First-principles data

## ZrBeSi in P6_3/mmc, hexagonal
PBEsol with the coupling to phonons results
Sommerfeld constant γ: 1.17 mJ/(mol K²)